At the r2SCAN level, an O vacancy with added H and F near the interface of amorphous Al2O3 on amorphous SiO2 (1.2 Å into the amorphous Al2O3 from interface 1) (remark: one site in one model; a nearby site is lower; a lower state of another sort isn't counted; includes a wider rearrangement of the stack; a lower structure may be missing; not checked against measurements) shows a binding energy (positive if bound) relative to a free H atom and a free F atom (charge +2 before and after) of 8.37 eV, a binding energy (positive if bound) relative to a free H atom and a free F atom (Fermi level at the VBM of amorphous Al2O3) of 8.37 eV and a binding energy (positive if bound) relative to a free H atom and a free F atom (Fermi level at mid-gap of amorphous Al2O3) of 9.28 eV.